DFT results

Crystal	Symmetry	Case	measured	Functional	Remark	Surface formation energy [J m-2]
tetragonal TaSiAs (100)	P4/nmm, #129	3.5 Å thick	-	LDA	doubtful: it includes the strain energy of another functional's geometry	1.86
monoclinic ordered PbS0.8Se0.2 (100)	C2/m, #12	18.5 Å thick	-	revTPSS	doubtful: it includes the strain energy of another functional's geometry	0.45
rhombohedral Ge3C (11-20)	R3m, #160	7.1 Å thick	-	GGA-PBE	doubtful: it includes the strain energy of another functional's geometry	0.53
monoclinic Al2Cu (100)	C2/m, #12	13.4 Å thick	-	LDA	-	1.09
MnP-type PdSi	Pnma	(001) surface, 6.1 Å film	-	SevenNet-0 (machine-learned potential)	-	1.04
monoclinic Cs2PdI2F4 (100)	C2/m, #12	17.7 Å thick	-	GGA-PBE	-	0.11
MnVN2	R-3m	(11-20) surface, 5.8 Å film	-	SevenNet-l3i5 (machine-learned potential)	-	1.34
SrZrAg2Ga2	Imm2	(100) surface, 6.4 Å film	-	r²SCAN	doubtful: it includes the strain energy of another functional's geometry	1.19
trigonal ordered Mg0.25Zn0.75S0.5Se0.5 (11-20)	P3m1, #156	6.0 Å thick	-	PBEsol+D3(BJ)	doubtful: it includes the strain energy of another functional's geometry	0.73
Ga3PAs2	Imm2	(010) surface, 5.9 Å film	-	MACE-MPA-0 (machine-learned potential)	-	0.58
rock-salt RbH	Fm-3m	(110) surface, 12.6 Å film	-	revPBE+D3(BJ)	-	0.40
SrCaMg4	P63mc	(10-10) surface, 16.5 Å film	-	GGA-PBEsol	-	0.62
dhcp Au (0001)	-	4.8 Å thick	Au (fcc, Fm-3m): mean surface energy 1.4 J/m² (solid surface tension)	SCAN	doubtful: it includes the strain energy of another functional's geometry	0.81
CoNi2Al3	P-3m1	(10-10) surface, 7.0 Å film	-	GGA-PBEsol	-	2.20
trigonal Te (0001)	P3_221, #154	4.0 Å thick	-	r²SCAN+rVV10	doubtful: it includes the strain energy of another functional's geometry	0.65
tetragonal AuInSn2 (110)	P4/mmm, #123	9.7 Å thick	-	GGA-PBE	doubtful: it includes the strain energy of another functional's geometry	0.29
cubic MnS (001)	Fm-3m, #225	7.4 Å thick	-	LDA	not the ground state	0.80
β-Sn (110)	I4_1/amd, #141	10.3 Å thick	Sn (I41/amd): mean surface energy 0.685 J/m² (at the melting point)	LDA (VWN)	doubtful: it includes the strain energy of another functional's geometry	0.72
rock salt ZrN (001)	Fm-3m, #225	6.8 Å thick	-	PW91	doubtful: it includes the strain energy of another functional's geometry	1.35
PaSO	F-43m	(110) surface, 8.4 Å film	-	GGA-PBEsol	-	-0.67
InAlN2	Pna21	(010) surface, 10.0 Å film	-	GGA-PBEsol	-	1.88
rhombohedral FeNiAs4 (11-20)	R-3m, #166	4.1 Å thick	-	LDA	doubtful: it includes the strain energy of another functional's geometry	0.89
Nb2Cr2CN	P4mm	(110) surface, 8.6 Å film	-	GGA-PBEsol	doubtful	2.16
trigonal TiWN (11-20)	P3m1, #156	6.0 Å thick	-	GGA-PBE	-	2.63
B20 NiSi (001)	P2_13, #198	4.5 Å thick	-	GGA-PBEsol	-	1.18
Ga5PAs4	R3m	(11-20) surface, 6.0 Å film	-	GGA-PBE	-	0.62
orthorhombic PtGe (001)	-	15.2 Å thick	-	PET-MAD-S 1.6 (machine-learned potential)	-	1.15
tetragonal FeCo2Ni (100)	I-4m2, #119	7.0 Å thick	-	PET-OMat-S (machine-learned potential)	-	2.54
Cu3Au-type LiAu3 (111)	-	4.6 Å thick	-	revPBE	doubtful: it includes the strain energy of another functional's geometry	0.41
α-Al2O3 (0001)	R-3c, #167	6.6 Å thick	Al2O3 (R-3c): mean surface energy 1 J/m² (from equilibrium with liquid nickel, sessile drop)	r²SCAN+D4	doubtful: it includes the strain energy of another functional's geometry	1.90
orthorhombic ordered NbAs0.5P0.5 (010)	Imm2, #44	6.9 Å thick	-	GGA-PBEsol	doubtful: it includes the strain energy of another functional's geometry	2.64
orthorhombic NiAl2 (001)	Immm, #71	16.0 Å thick	-	LDA	doubtful: it includes the strain energy of another functional's geometry	1.98